Computed values

At the r²SCAN+rVV10 level, Mo at the Bi position (Mo_Bi) in BiSbTe3 (space group P2/m, No. 10) (ordered alloy) shows a Bader charge of the Mo atom (defect charge 0) of 0.91 e.